First-principles data

BLYP predicts that the chalcopyrite BeSnP2 (110) surface (thickness t = 7.6 Å) (remark: doubtful: it includes the strain energy of another functional's geometry) has a surface formation energy of 0.69 J m-2.
DFT (PBEsol) predicts that the monoclinic Al2Cu (001) surface (space group P2/m) (thickness t = 13.1 Å) has a surface formation energy of 1.08 J m-2.
PW91 predicts that the NiAs-type VP (10-10) surface (thickness t = 5.4 Å) (remark: doubtful: it includes the strain energy of another functional's geometry) has a surface formation energy of 1.64 J m-2.
r2SCAN meta-GGA gives the zinc-blende InP (110) surface (space group F-43m) (thickness t = 10.4 Å) a surface formation energy of 0.73 J m-2. Experimentally, it has a surface energy of 0.86 J/m² ((110) face, fracture surface energy).
DFT (PBEsol) predicts that the rhombohedral AlGaO3 (0001) surface (space group R-3) (thickness t = 4.4 Å) has a surface formation energy of 1.21 J m-2.
SevenNet-l3i5 (machine-learned potential) predicts that the trigonal GeSiCSn (11-20) surface (space group P3m1) (thickness t = 3.7 Å) has a surface formation energy of 0.81 J m-2.
DFT (PBEsol) predicts that the orthorhombic Si2C (100) surface (space group Imm2) (thickness t = 8.1 Å) (remark: doubtful: it includes the strain energy of another functional's geometry) has a surface formation energy of 1.87 J m-2.
PET-OMat-S (machine-learned potential) gives the orthorhombic Ta2O5 (010) surface (space group Cmmm) (thickness t = 6.6 Å) a surface formation energy of 0.65 J m-2.